DFT results

- near-interface V_Si at the polar faces of 4H-SiC under nitrided SiO2, 3.2 Å into the 4H-SiC from interface 1, the Si face, (0001), of 4H-SiC against nitrided SiO2, at a site bonded to 4 C: r2SCAN (remark: one site in one model; the same calculation in HSE06 missed its lab check) effective correlation energy U for defect charge q = -2 0.70 eV, effective correlation energy U for defect charge q = -3 0.47 eV